Calculated properties

formula & symmetry & functional & formation energy [eV/atom] \\
\hline
orthorhombic rubidium tetrachlorocuprate (Rb$_{2}$CuCl$_{4}$) & Cmce, No. 64 & rVV10 & -1.56 \\
titanium silicon carbide MAX phase & - & vdW-DF3-opt2 & -0.91 \\